Computed values

Re on Mo's site beside O on S's site in free-standing monolayer 2H-MoS2
functional: DFT-HSE06
remark: not checked against measurements
E_bind for neutral defects (positive if bound): -0.10 eV

pair of nitrogen atoms replacing neighboring sulfur atoms on opposite faces of a free-standing 2H-phase WS2 monolayer
functional: DFT-HSE06
remark: not checked against measurements
E_bind for neutral defects (positive if bound): 0.28 eV

O at the Se position paired with a vacancy of Se across the layer in a free-standing 2H-WSe2 monolayer
functional: rev-vdW-DF2
remark: not checked against measurements
E_bind for neutral defects (positive if bound): 0.18 eV